r2SCAN molecular dynamics run on initially bare Si(100), with buckled dimers (p(2×2)), then modified (added H: 10.2 per nm²), recoil ejection of H from the surface, kick along the outward normal to the H atom, which has 1 H-Si bond to the surface and is outermost, 1.18 nm² cell at 0 K, one trajectory after a recoil of 3.694 eV finished: potential energy change ΔV at 2.14 fs along the trajectory = 1.09 eV, potential energy change ΔV at 4.94 fs along the trajectory = 2.46 eV, potential energy change ΔV at 9.15 fs along the trajectory = 3.10 eV, potential energy change ΔV at 15.17 fs along the trajectory = 3.37 eV
r2SCAN molecular dynamics run on (0001) surface of β-Si3N4 bearing 6.0 NH2 and 6.0 NH per nm², with 4.0 NH2 per nm² replaced by Cl, one impact of a neutral 25 eV Ar atom, θ = 0°, aim point 0.1 Å from the topmost Si atom, impact parameters 0.53 Å to H at 0.8 Å above the top and 0.93 Å to N at the top, T = 0 K, depth positive below the host's topmost atom and negative above (remark: the total energy wasn't well conserved; one trajectory, not a mean) finished: potential energy change ΔV at 35 fs along the trajectory = 7.02 eV, potential energy change ΔV at 46.2 fs along the trajectory = 14.90 eV, potential energy change ΔV at 92.8 fs along the trajectory = 12.18 eV, potential energy change ΔV at 107.6 fs along the trajectory = 9.99 eV, potential energy change ΔV at 120.8 fs along the trajectory = 8.48 eV, potential energy change ΔV at 146.6 fs along the trajectory = 8.59 eV
r2SCAN molecular dynamics run on non-crystalline SiO2 with Si-CH3 groups at 4.1 per nm², one impact of a neutral 50 eV Ar atom, normal incidence, trajectory passing 0.98 Å from a H atom 1.2 Å above the top and 1.54 Å from a H atom 1.4 Å above the top, slab at 0 K, depth measured down from the host's highest atom, negative above it (remark: the total energy wasn't well conserved; one trajectory, not a mean; a learned potential made the glass) finished: potential energy change ΔV at 0.8 fs along the trajectory = 0.00 eV, potential energy change ΔV at 5 fs along the trajectory = 0.24 eV, potential energy change ΔV at 9.2 fs along the trajectory = 1.70 eV, potential energy change ΔV at 13.6 fs along the trajectory = 5.31 eV, potential energy change ΔV at 18 fs along the trajectory = 9.20 eV, potential energy change ΔV at 22.8 fs along the trajectory = 12.36 eV